DFT results

CH<sub>2</sub> on the 2×1 reconstructed Si(100) surface terminated by one Cl per dimer atom, coverage 0.85 per nm², reacted: its C on 2 Si, inserted into a surface bond, and in the surface 1 Si-Si bond opened by r2SCAN+rVV10 (remark: not checked against measurements; other products may be lower) -> ΔE<sub>ads</sub>, reactive, from the gas phase (exothermic < 0) -4.76 eV
atomic H adsorbed on Ge(100)-(2×1), with one H on each dimer atom, coverage 0.78 per nm², reacted: H2 (with H from the surface, unbound) by r2SCAN+rVV10 (remark: not checked against measurements; other products may be lower) -> ΔE<sub>ads</sub>, reactive, from the gas phase (exothermic < 0) -1.53 eV